According to DFT (r2SCAN), BaO<sub>6</sub>PbW [P312, trigonal] (at 2 GPa) has a low-frequency dielectric constant of 24.0. At the DFT (r2SCAN) level, AgZn2AlSe4 [I-42m] shows a low-frequency dielectric constant of 9.2. According to DFT-PBEsol, Sr2Ga2Al2TeS7 [Cm] (+2.4% uniaxial strain along [100], other dimensions held) has a low-frequency dielectric constant of 10.4. At the DFT-PBEsol level, Rb4SSe [P4/mmm] shows a low-frequency dielectric constant of 6.2. According to DFT-PBEsol, Cu<sub>4</sub>O<sub>4</sub>SSe<sub>3</sub>Y<sub>4</sub> [P4mm, tetragonal] has a low-frequency dielectric constant of 19.9. According to DFT-PBEsol, Fr<sub>2</sub>S<sub>3</sub> [Cmc2<sub>1</sub>, orthorhombic] has a low-frequency dielectric constant of 8.2. According to DFT (r2SCAN), α-PbO2-type SnO2 [Pbcn] (+2.4% biaxial strain in the (001) plane, other dimensions held) has a low-frequency dielectric constant of 12.5. When unstrained SnO2 (P42/mnm) is measured, the static permittivity is 12.5. According to DFT (r2SCAN), Ba<sub>2</sub>Bi<sub>2</sub>Br<sub>2</sub>CaSr [R3m, rhombohedral] has a low-frequency dielectric constant of 10.8. According to DFT (r2SCAN), La<sub>2</sub>Se<sub>4</sub>Sr [Fd-3m, cubic] has a low-frequency dielectric constant of 12.1. At the DFT (r2SCAN) level, zincblende cadmium telluride [F-43m, cubic] ([001]–[110] shear strain: +2.25%) (remark: doubtful) shows a low-frequency dielectric constant of 10.7. When unstrained CdTe (zincblende, F-43m) is measured, the static permittivity is 10.2 (300 K). At the DFT (r2SCAN) level, Ba<sub>2</sub>Bi<sub>2</sub>S<sub>5</sub> [C2/m, monoclinic] shows a low-frequency dielectric constant of 59.8. At the DFT (r2SCAN) level, Cl<sub>6</sub>InNa<sub>3</sub> [R-3, rhombohedral] shows a low-frequency dielectric constant of 6.2. According to DFT (r2SCAN), LiNbO3-type MgTiO3 [R3c] (+1% uniaxial strain along [11-20]) has a low-frequency dielectric constant of 22.3. Experiment gives unstrained MgTiO3 (R-3) a static permittivity of 16 (microwave circulator material). At the DFT (r2SCAN) level, Sr2OPo [P4/nmm] shows a low-frequency dielectric constant of 13.0. According to DFT-PBEsol, Lu<sub>3</sub>O<sub>4</sub>ScSe<sub>3</sub> [Amm2, orthorhombic] (remark: doubtful: the k-mesh, or the interpolation on it, may be too coarse) has a low-frequency dielectric constant of 54.0. At the DFT-PBEsol level, Cs<sub>6</sub>OPo<sub>2</sub> [P-3m1, trigonal] shows a low-frequency dielectric constant of 11.5. According to DFT (r2SCAN), Ag2PbO2 [C2/c] has a low-frequency dielectric constant of 12.0. According to DFT (r2SCAN), K3HCl2 [P-3m1] (-0.75% uniaxial strain along [11-20]) has a low-frequency dielectric constant of 5.6. At the DFT-PBEsol level, GaKS<sub>3</sub>SeSi [P1, triclinic] shows a low-frequency dielectric constant of 7.8. At the DFT-PBEsol level, β-beryllia (under uniaxial strain of +1.5% in the [100] direction) shows a low-frequency dielectric constant of 7.0. Experiment gives unstrained BeO (P63mc) a static permittivity of 6.5 (ceramic, at 1 MHz). According to DFT (r2SCAN), AsCd<sub>2</sub>O<sub>6</sub>Y [R3, rhombohedral] (constrained to the YCd<sub>2</sub>SbO<sub>6</sub> lattice) has a low-frequency dielectric constant of 22.4. At the DFT-PBEsol level, CsO<sub>2</sub>Sc [P4/nmm, tetragonal] shows a low-frequency dielectric constant of 9.8. According to r²SCAN+D3(BJ)-ATM, alpha-Al<sub>4</sub>C<sub>4</sub>Si has a low-frequency dielectric constant of 14.3. At the DFT (r2SCAN) level, wurtzite GaP [P63mc] (+1.5% biaxial strain in the (11-20) plane, other dimensions held) shows a low-frequency dielectric constant of 11.5. Measurements on unstrained GaP (zincblende, F-43m) find a static permittivity of 11.02.